DFT results

Crystal & Space group & Case & Functional & Remark & Result \\
\hline
TiN(111)/orthorhombic Hf0.5Zr0.5O2/TiN(111) stack with 5.6 additional O atoms per nm² & - & O atom (bonded to 2 Ti at 2.22 to 2.26 Å, 2 Hf at 2.26 Å and 1 La at 2.44 Å; bonded to the added La; 1.6 Å into the orthorhombic Hf0.5Zr0.5O2 from the electrode's outer plane that the polarization points towards) at La on Ti's site (0.3 Å outside the electrode's outer plane that the polarization points towards) in a stack & LAK ΔSCF on r²SCAN geometries & atoms' shifts narrowly missed their lab check; one small model of the interface; the oxide has a head-to-head domain wall; the oxide's binding energies are probably too high & core-level O 1s binding energy (from the Fermi level, calibrated to one measured line) 531.02 eV \\
short-circuited Pt(111)/wurtzite Al0.67Sc0.33N(0001)/Pt(111) capacitor & - & 8 cation planes thick, ordered alloy with zigzag chains of the rarer cation, fcc Pt strained to fit the film, single domain, with 1/3 F added for each outermost cation at its top interface, polarized away from the top interface, at the interface that the polarization points away from & r²SCAN+rVV10 & not checked against measurements; an interface reacted & greatest height of the film's N beyond its outermost cations 2.13 Å \\
Ge vacancy near the SiO2/strained Si0.75Ge0.25(110) interface (in-plane lattice parameter of Si) & - & 2.8 Å deep in Si0.75Ge0.25, measured from interface 1, 4-fold coordinated by Si & DFT-HSE06 & one site in one model; one charge is only metastable; the defect moves or rebonds away from this site; includes a wider rearrangement of the stack; not converged with the cell's size; this method missed its lab check & transition level above valence band of Si0.75Ge0.25 (+2/0) -0.31 eV; transition level below conduction band of Si0.75Ge0.25 (+2/0) 1.21 eV; transition level above valence band of amorphous SiO2 (+2/0) 3.50 eV; transition level below conduction band of amorphous SiO2 (+2/0) 3.97 eV \\
β-Ga2O3 & C2/m, monoclinic & titanium-on-gallium substitution next to a fluorine-on-oxygen substitution, charge +1, spin 1/2, on the O site with 3 Ga at a mean 1.91 Å and the Ga site with 6 O at a mean 2.00 Å, about C1 symmetry, nucleus: Ti with 5 O at 1.95 to 2.14 Å and 1 F at 2.14 Å, part of the defect and with the most spin & DD-PBE0 on HSE06 geometries & transition-metal guests' couplings missed their lab check; the orbital term is left out, and may be large & axial ⁴⁷Ti hyperfine coupling b (A∥ = a + 2b) 17.9 MHz \\